HfIr4Sn6 [I-42m, #121] / DFT-r2SCAN / mean Bader effective charge QB of Hf 1.66 e / mean Bader effective charge QB of Ir -1.29 e / mean Bader effective charge QB of Sn 0.58 e
SrMg2In2 [I4/mmm] / DFT-r2SCAN / mean Bader effective charge QB of Sr 1.38 e / mean Bader effective charge QB of Mg 1.32 e / mean Bader effective charge QB of In -2.01 e
NbMoS4 [Cmm2, #35] / r2SCAN+rVV10 / mean Bader effective charge QB of Nb 1.74 e / mean Bader effective charge QB of Mo 1.31 e / mean Bader effective charge QB of S -0.76 e
YbCu2Si2 [I4/mmm, #139] / DFT-r2SCAN / mean Bader effective charge QB of Yb 1.46 e / mean Bader effective charge QB of Cu -0.30 e / mean Bader effective charge QB of Si -0.43 e
Y2CuAl3 [P63/mmc] / DFT-r2SCAN / mean Bader effective charge QB of Y 1.39 e / mean Bader effective charge QB of Cu -1.28 e / mean Bader effective charge QB of Al -0.50 e
Rb2CaEuBi2 [P-4m2] / r2SCAN+rVV10 / mean Bader effective charge QB of Rb 0.73 e / mean Bader effective charge QB of Ca 1.35 e / mean Bader effective charge QB of Eu 1.17 e / mean Bader effective charge QB of Bi -1.99 e
CuAu9In2 [P4/mmm, #123] / DFT-r2SCAN / mean Bader effective charge QB of Cu 0.41 e / mean Bader effective charge QB of Au -0.25 e / mean Bader effective charge QB of In 0.92 e
Sr2Pt2Cd [Immm] / DFT-r2SCAN / mean Bader effective charge QB of Sr 1.34 e / mean Bader effective charge QB of Pt -1.31 e / mean Bader effective charge QB of Cd -0.05 e
YRhBN [P4/nmm, #129] / DFT-r2SCAN / mean Bader effective charge QB of Y 1.96 e / mean Bader effective charge QB of Rh -0.58 e / mean Bader effective charge QB of B 0.73 e / mean Bader effective charge QB of N -2.11 e
Sc4HfAs5 [Immm, #71] / DFT-r2SCAN / mean Bader effective charge QB of Sc 1.66 e / mean Bader effective charge QB of Hf 1.83 e / mean Bader effective charge QB of As -1.69 e
AgZr4S8 [R-3m] / DFT-r2SCAN / mean Bader effective charge QB of Ag 0.57 e / mean Bader effective charge QB of Zr 2.14 e / mean Bader effective charge QB of S -1.14 e
Fr2LiMnO4 [Cmc21, #36] / r2SCAN+U / mean Bader effective charge QB of Fr 0.87 e / mean Bader effective charge QB of Li 0.90 e / mean Bader effective charge QB of Mn 1.94 e / mean Bader effective charge QB of O -1.14 e